Within DFT (PBE), Ti2CrAg2 (I4/mmm, No. 139) (at a pressure of 7.5 GPa) is found to have an electronic density of states near the Fermi level (within about 0.2 eV) of 0.750 states/eV per atom, a spin polarization P close to the Fermi level of 15.37 % and a largest on-site spin moment of 3.476 Bohr magnetons.
Tl (Fm-3m, No. 225) (strained +4.5% in shear between [001] and [110]) was studied in DFT-LDA, where its electronic density of states near the Fermi level (within about 0.2 eV) equals 0.515 states/eV per atom, its ⟨vF⟩ equals 11.88 10⁵ m/s, its E(ε) − E(0) equals 1.255 meV/atom and its τ equals 0.300 GPa.
Within DFT (PBE), Ni2GeSi (Pmn21) (+1.5% uniaxial strain along [100]) is found to have an electronic density of states near the Fermi level (within about 0.2 eV) of 0.275 states/eV per atom, an E(ε) − E(0) of 0.963 meV/atom and a longitudinal stress in uniaxial tension (+) or compression (−) of 1.565 GPa.
WTi3Si2Ge2 (Pm, No. 6) ((001) in-plane biaxial strain of -3.6%) was studied in DFT (r2SCAN) (remark: doubtful: the average over energy may be far from the value at the Fermi level itself, and can even change the other way), where its electronic density of states near the Fermi level (within about 0.2 eV) equals 0.418 states/eV per atom.
Ca (P6_3/mmc, No. 194) was studied in DFT (PBEsol), where its electronic density of states near the Fermi level (within about 0.2 eV) equals 1.297 states/eV per atom and its ⟨vF⟩ equals 2.905 10⁵ m/s.
Pb2RuSnO6 (P4/mmm, No. 123) was studied in DFT (r2SCAN), where its electronic density of states near the Fermi level (within about 0.2 eV) equals 0.216 states/eV per atom, its spin polarization P close to the Fermi level equals -89.26 % and its largest on-site spin moment equals 1.143 Bohr magnetons.
Within DFT (PBE), PtAgCu2 (C2/m, No. 12) is found to have an electronic density of states near the Fermi level (within about 0.2 eV) of 0.363 states/eV per atom and a ⟨vF⟩ of 7.185 10⁵ m/s.
CoNiGe2 (Pmn21) (+2% biaxial strain in the (001) plane) was studied in DFT (PBE), where its electronic density of states near the Fermi level (within about 0.2 eV) equals 0.444 states/eV per atom, its E(ε) − E(0) equals 7.358 meV/atom and its direction-averaged in-plane stress σip (positive for tension) equals 4.299 GPa.
PtNi3Si4 (Pm, No. 6) was studied in revPBE, where its electronic density of states near the Fermi level (within about 0.2 eV) equals 0.301 states/eV per atom.
Pb2In (I4/mmm) was studied in DFT (PBE), where its electronic density of states near the Fermi level (within about 0.2 eV) equals 0.537 states/eV per atom and its ⟨vF⟩ equals 11.93 10⁵ m/s.
Within WC, SnMoS2Se2 (P3m1, No. 156) ((0001)-plane biaxial strain: +1.6%, cell clamped out of plane) is found to have an electronic density of states near the Fermi level (within about 0.2 eV) of 0.242 states/eV per atom.
Within DFT (PBE), VMnB4 (Pmmm) (-1.2% biaxial strain in the (100) plane) is found to have an electronic density of states near the Fermi level (within about 0.2 eV) of 0.397 states/eV per atom, a spin polarization P close to the Fermi level of 5.59 %, a largest on-site spin moment of 1.609 Bohr magnetons, an E(ε) − E(0) of 4.551 meV/atom and a direction-averaged in-plane stress σip (positive for tension) of -7.720 GPa.